Calculated properties

At the HISS level, Nb substituting for Zr in Hf2ZrIrAu2Al3 (Amm2) (1 in 4) shows a density of states within about 0.4 eV of the Fermi energy of 0.353 states/eV per atom. At the r²SCAN+rVV10 level, NiCu2Al2 (R-3m) shows a density of states within about 0.4 eV of the Fermi energy of 0.549 states/eV per atom. At the HSE06 hybrid DFT level, Zn2Cu2Sn3SiP8 (C2) shows a density of states within about 0.4 eV of the Fermi energy of 0.299 states/eV per atom. According to AM05, Mg7Sb (P-6m2) (remark: doubtful) has a density of states within about 0.4 eV of the Fermi energy of 0.427 states/eV per atom. At the DFT-LDA level, Mg2YCu9 (R-3m) shows a density of states within about 0.4 eV of the Fermi energy of 0.431 states/eV per atom. At the EV93 level, a neutral Sc antisite on the Ni site in Sc3NiCu2 (Cmmm) (supercell of 24 atoms) shows a density of states within about 0.4 eV of the Fermi energy of 0.839 states/eV per atom. At the OFR2 level, substitutional Ta in bcc iron (12.5% Ta doping) shows a density of states within about 0.4 eV of the Fermi energy of 0.664 states/eV per atom, a spin polarization around the Fermi energy of 9.37 %, a total magnetization of the cell of 14.25 μB and a largest local magnetic moment (spin contribution) of 2.458 μB. At the PBEsol+D3(BJ) level, BaSr2Ca4 (P3m1) shows a density of states within about 0.4 eV of the Fermi energy of 1.446 states/eV per atom. At the rev-vdW-DF2 level, Ru3Ir2Co5 (P3m1) shows a density of states within about 0.4 eV of the Fermi energy of 1.109 states/eV per atom, a spin polarization around the Fermi energy of -9.75 % and a largest local magnetic moment (spin contribution) of 1.633 μB. At the HSE06 hybrid DFT level, Ag substituting for Cu (site 3 of 3) in Ca2Cu4AlGe3 (C222) (1 in 12) shows a density of states within about 0.4 eV of the Fermi energy of 0.330 states/eV per atom. According to r2SCAN meta-GGA, a B dopant on a C site (site 1 of 4) in Hf7TiC8 (P4/mmm) (substitution level 1/16) has a density of states within about 0.4 eV of the Fermi energy of 0.155 states/eV per atom. At the HISS level, TiMoS2Se2 (Pm) shows a density of states within about 0.4 eV of the Fermi energy of 0.051 states/eV per atom.